Simulation summary

phonons at Γ and the response to a field (r2SCAN) run on beryllium diphosphide (BeP2) (C2/c) finished: zero-frequency dielectric constant ε(0) given to AMSET = 9.3, ħω_po = 71 meV
phonons at Γ and the response to a field (r2SCAN) run on CuCd2GaTe4 (I-42m) finished: zero-frequency dielectric constant ε(0) given to AMSET = 12.3, ħω_po = 20 meV
phonons at Γ and the response to a field (r2SCAN+rVV10) run on CsNaTe (P4/nmm) finished: zero-frequency dielectric constant ε(0) given to AMSET = 7.5, ħω_po = 14 meV
phonons at Γ and the response to a field (r2SCAN) run on Zn2GaO2N (Cmc21) finished: zero-frequency dielectric constant ε(0) given to AMSET = 9.7, ħω_po = 71 meV
phonons at Γ and the response to a field (r2SCAN) run on Be2SnSiSb4 (I-4) finished: zero-frequency dielectric constant ε(0) given to AMSET = 13.9, ħω_po = 20 meV
phonons at Γ and the response to a field (r2SCAN+rVV10) run on Cd3Se2S (Cmc21) finished: zero-frequency dielectric constant ε(0) given to AMSET = 9.4, ħω_po = 29 meV
phonons at Γ and the response to a field (r2SCAN+rVV10) run on thallium indium disulfide-III (P63/mmc) finished: zero-frequency dielectric constant ε(0) given to AMSET = 32.6, ħω_po = 28 meV
phonons at Γ and the response to a field (r2SCAN+rVV10) run on NaLaSe4 (P4/nbm) finished: zero-frequency dielectric constant ε(0) given to AMSET = 11.6, ħω_po = 23 meV
phonons at Γ and the response to a field (r2SCAN+rVV10) run on K8As2Te (R-3m), temperature: 600, bands: hse06, carriers: electrons, doping: 19 finished: zero-frequency dielectric constant ε(0) given to AMSET = 9.2, ħω_po = 15 meV
phonons at Γ and the response to a field (r2SCAN+rVV10) run on MgZnS2 (Pna21), temperature: 900, bands: hse06, carriers: holes, doping: 19 finished: zero-frequency dielectric constant ε(0) given to AMSET = 7.3, ħω_po = 47 meV
phonons at Γ and the response to a field (r2SCAN) run on olivine-type Mg2SiS4 finished: zero-frequency dielectric constant ε(0) given to AMSET = 9.0, ħω_po = 46 meV
phonons at Γ and the response to a field (r2SCAN) run on CdBe2Se3 (Cc) finished: zero-frequency dielectric constant ε(0) given to AMSET = 9.0, ħω_po = 37 meV
phonons at Γ and the response to a field (r2SCAN) run on Y3GaO6 (Cmc21) finished: zero-frequency dielectric constant ε(0) given to AMSET = 13.4, ħω_po = 68 meV
phonons at Γ and the response to a field (r2SCAN+rVV10) run on ScIn3S6 (R3) finished: zero-frequency dielectric constant ε(0) given to AMSET = 19.2, ħω_po = 38 meV
phonons at Γ and the response to a field (r2SCAN) run on Y3GaS6 (R3) finished: zero-frequency dielectric constant ε(0) given to AMSET = 20.6, ħω_po = 37 meV
phonons at Γ and the response to a field (r2SCAN+rVV10) run on Na2CuAs (Cmcm) finished: zero-frequency dielectric constant ε(0) given to AMSET = 14.7, ħω_po = 23 meV
phonons at Γ and the response to a field (r2SCAN) run on LuAgSe2 (P212121) finished: zero-frequency dielectric constant ε(0) given to AMSET = 16.3, ħω_po = 23 meV
phonons at Γ and the response to a field (r2SCAN) run on Li2MgGeO4 (Pc) finished: zero-frequency dielectric constant ε(0) given to AMSET = 6.0, ħω_po = 83 meV
phonons at Γ and the response to a field (r2SCAN+rVV10) run on MgHgSeS (P3m1) finished: zero-frequency dielectric constant ε(0) given to AMSET = 11.9, ħω_po = 22 meV
phonons at Γ and the response to a field (r2SCAN+rVV10) run on Ag2MgGeTe4 (I-4), temperature: 600, bands: hse06, carriers: electrons, doping: 19 finished: zero-frequency dielectric constant ε(0) given to AMSET = 11.7, ħω_po = 21 meV
phonons at Γ and the response to a field (r2SCAN+rVV10) run on Zn3Al2Te6 (C2), temperature: 900, bands: hse06, carriers: electrons, doping: 19 finished: zero-frequency dielectric constant ε(0) given to AMSET = 10.0, ħω_po = 26 meV
phonons at Γ and the response to a field (r2SCAN+rVV10) run on MgSnAsP (I212121) finished: zero-frequency dielectric constant ε(0) given to AMSET = 11.3, ħω_po = 37 meV
phonons at Γ and the response to a field (r2SCAN+rVV10) run on tetragonal TlInSe2 (I4/mcm) finished: zero-frequency dielectric constant ε(0) given to AMSET = 29.1, ħω_po = 12 meV
phonons at Γ and the response to a field (r2SCAN+rVV10) run on In2TeSe (P-6m2) finished: zero-frequency dielectric constant ε(0) given to AMSET = 10.8, ħω_po = 22 meV